Computed values

CuMnO2 [P-1, No. 2], +4.5% biaxial strain parallel to (001) by GGA-PBEsol → longest Mn–X distance (X = first-shell neighbor) 1.953 Å, (001) out-of-plane strain -2.464 %
MnFeNi2 [Imm2, No. 44], +1% biaxial strain parallel to (100) by GGA-PBEsol → longest Mn–X distance (X = first-shell neighbor) 2.524 Å, (100) out-of-plane strain -0.957 %
LaMnSi2 [Cmcm, No. 63], +3.6% biaxial strain parallel to (100) by GGA-PBE → longest Mn–X distance (X = first-shell neighbor) 2.419 Å, (100) out-of-plane strain -2.885 %
NbMnP [Pnma], -3% uniaxial strain along [010] by GGA-PBE → longest Mn–X distance (X = first-shell neighbor) 2.965 Å, average strain perpendicular to the loading direction 1.409 %